With r2SCAN+rVV10, we obtain for the (101) surface of AsCl3 (space group P212121) a specific surface energy of 0.13 J/m2.